Computed values

With DFT (LDA), we obtain for tetragonal indium bismuthide (InBi) [P4/nmm] ((001)-plane biaxial strain: +1.5%, cell clamped out of plane) a density of states within about 0.2 eV of the Fermi level of 0.302 states/eV per atom.